Formula  Space group  Case  Method  Remark  W-rich equilibrium activation enthalpy of diffusion via V_W, with its most stable site as the zero of energy [eV]  Activation energy for W-vacancy-mediated diffusion at equilibrium under C-rich conditions, referenced to the most stable site [eV]
tungsten carbide  P$\bar{6}$m2  Pt impurity, rich limits set by the pure elements or spontaneous vacancies, ignoring other compounds  RPBE on r²SCAN geometries  the same calculation in r2SCAN missed its lab check  9.12  8.72